Simulation summary

r2SCAN + T-matrix and Boltzmann transport gives Ta at the C position in 4H-CSi in P6₃mc, No. 186 (4H polytype, C k site, charge state +1, Ta relaxed off-site, free-carrier scattering neglected, defect concentration 1×10²⁰ cm⁻³) (remark: this method missed its lab check on dopants that give free carriers; the defect's scattering is probably a little low) a mean phonon scattering rate at 2 THz due solely to defect-induced IFC changes of 0.43 ns⁻¹, a mean phonon scattering rate at 3 THz due solely to defect-induced IFC changes of 2.4 ns⁻¹, a mean phonon scattering rate at 4 THz due solely to defect-induced IFC changes of 8.8 ns⁻¹, a mean phonon scattering rate at 6 THz due solely to defect-induced IFC changes of 170 ns⁻¹, a mean phonon scattering rate at 8 THz due solely to defect-induced IFC changes of 210 ns⁻¹ and a mean phonon scattering rate at 12 THz due solely to defect-induced IFC changes of 160 ns⁻¹.